Computed values

We ran r2SCAN on the (10-10) facet of trigonal Mo2VCsO8 (space group P-3m1) (film 9.8 angstroms in thickness) and found that its largest atomic spin magnetic moment is 0.714 Bohr magnetons.
We ran r2SCAN on the (110) facet of tetragonal Cu3Ag2 (space group P4/nmm) (film 8.1 angstroms in thickness) and found that its surface energy is 1.3 J/m2.
When arsenic incorporated on the germanium sublattice (site 2 of 3) in rhombohedral ordered Ge1.5Si1.5C4 (space group R3m) (dopant: As, 8.33%) is calculated with GFN1-xTB (tight binding), the calculated energy gap between occupied and unoccupied states is 0.000 eV.
When iron incorporated on the cobalt sublattice (site 1 of 3) in monoclinic Co4IrRu2Ti (space group C2/m) (1-in-16 replacement) is calculated with HSE06 (remark: doubtful: the cells may be in different spin or electronic states, so their differences needn't come from the stated change), the average DOS within approximately ±0.4 eV of the Fermi level is 0.413 states/eV per atom and the total magnetization of the cell is 35.07 Bohr magnetons.
When the (001) facet of tetragonal Ni2PtCo3 (space group I41/amd) (film 15.8 angstroms in thickness) is calculated with r2SCAN, the average DOS within approximately ±0.2 eV of the Fermi level is 0.806 states/eV per atom, the spin polarization near the Fermi level is -64.83 % and the largest atomic spin magnetic moment is 2.186 Bohr magnetons.
We ran r2SCAN on the (110) facet of monoclinic Ag8Y3 (space group C2/m) (film 7.6 angstroms in thickness) (remark: doubtful: the cells may differ in a second way, such as a distortion that only some of them made, so their differences needn't come from the stated change) and found that its electron work function is 3.8 eV.
When selenium incorporated on the phosphorus sublattice in hexagonal ZnKP (space group P63/mmc) (1-in-8 replacement) is calculated with PBEsol (remark: doubtful), the total magnetization of the cell is 0.357 Bohr magnetons and the largest atomic spin magnetic moment is 0.018 Bohr magnetons.
When the (010) facet of monoclinic FeSeS (space group P21/c) (film 5.5 angstroms in thickness) is calculated with r2SCAN+rVV10, the calculated band gap is 0.3 eV.